Calculated properties

Ba2Mg12Sn7 (P-3) was studied in r2SCAN meta-GGA, where its distance to the convex hull equals 0.0 meV/atom, its cohesive energy per atom equals 2.65 eV/atom, its volumetric mass density equals 4.17 g/cm³ and its ΔE_f with SOC equals -0.394 eV/atom.
La2Ir4PdAs3 (P-4m2) was studied in r2SCAN meta-GGA, where its K_0 equals 169 GPa.
HfZrTiIr (Imm2) was studied in r2SCAN meta-GGA, where its calculated bandgap energy equals 0.00 eV.
LaYRhIr (F-43m) was studied in r2SCAN meta-GGA, where its Rh 4d orbital occupancy per atom equals 8.4, its band center ε_4d − E_F of occupied Rh states equals -2.00 eV, its Ir 5d orbital occupancy per atom equals 8.0 and its band center ε_5d − E_F of occupied Ir states equals -2.32 eV.
CaZn4 (I4/mmm) was studied in r2SCAN meta-GGA, where its ratio of absorption cross-section to particle volume for a small sphere suspended in water at wavelengths of 400 to 700 nm equals 27 μm²/μm³ and its ratio of absorption cross-section to particle volume for a small sphere suspended in water at wavelengths of 700 to 1350 nm equals 2.9 μm²/μm³.
Rb2K2HgBi2 (R-3m) was studied in r2SCAN+rVV10, where its conduction-band effective mass parallel to the ab plane equals 0.27 m_e and its electron effective mass along c equals 0.17 m_e.
Ag3VTe4 (P-43m) was studied in r2SCAN+rVV10 shifted to the HSE06 gap, where its long-wavelength refractive index equals 3.03, its optical permittivity ε_opt equals 9.18, its refractive index n (λ = 589 nm) equals 2.96, its E_onset (direct absorption, α = 1/μm) equals 1.66 eV, its calculated excess of the optical onset over the energy gap equals 0.47 eV and its E_onset (direct absorption, α = 10/μm) equals 1.82 eV.
Ga2Se2S (Cc) was studied in r2SCAN shifted to the HSE06 gap, where its long-wavelength refractive index equals 2.53, its optical permittivity ε_opt equals 6.42, its refractive index n (λ = 589 nm) equals 2.76, its long-wavelength Δn equals 0.069, its Δn at 589 nm equals 0.126 and its E_onset (direct absorption, α = 1/μm) equals 2.15 eV.